DFT results

TiTaAg2 (P4/mmm) by DFT-PBE => volume 17 Å³/atom
W4S3Se4Te (P3m1), at 1 GPa by rev-vdW-DF2 => volume 20 Å³/atom